Calculated properties

r2SCAN shifted to the HSE06 gap gives Dy3FeGaSe7 (No. 173) (remark: 4f levels left out) a calculated offset of the absorption onset above the band gap of 0.22 eV, a photon energy at which the direct absorption coefficient reaches 10 μm⁻¹ of 3.19 eV, an optical absorption coefficient for vertical transitions at a wavelength of 589 nm of 0.00 per μm and an ideal solar cell efficiency for a 0.5 μm thick absorber with direct absorption only of 8.4 %. r2SCAN+U+rVV10 gives Rb2KTiBr6 (No. 59) a Bader partial charge averaged over Rb sites of 0.88 e, a Bader partial charge averaged over K sites of 0.83 e, a Bader partial charge averaged over Ti sites of 1.82 e and a Bader partial charge averaged over Br sites of -0.74 e.